Simulation summary

| compound | system | theory | remark | result |
|---|---|---|---|---|
| a shorted capacitor of polar (Pca21) HfO2 (001) between W(110) electrodes | 8 cation planes thick, bcc W strained to fit the film, abrupt single-domain model, polarization counted from cubic fluorite, with 1 O removed for each outermost cation at its top interface, polarized away from the top interface, at the interface that the polarization points away from | r2SCAN+rVV10 | not checked against measurements | areal number density of film Hf to electrode W contacts 30.6 per nm²; min. contact length (film Hf to electrode W) 2.74 Å; average Hf(film)–W(electrode) contact distance 3.32 Å |
| gaseous VS | name: vanadium monosulfide | binary-encounter-Bethe (BEB) theory on G0W0 levels//ωB97X-D3(BJ) | not checked against measurements | electron-impact total ionization cross section (TICS) at 8 eV 0.0205 Å²; electron-impact total ionization cross section (TICS) at 10 eV 0.854 Å²; electron-impact total ionization cross section (TICS) at 12 eV 2.16 Å²; electron-impact total ionization cross section (TICS) at 15 eV 3.81 Å²; electron-impact total ionization cross section (TICS) at 20 eV 5.77 Å²; electron-impact total ionization cross section (TICS) at 30 eV 8.07 Å² |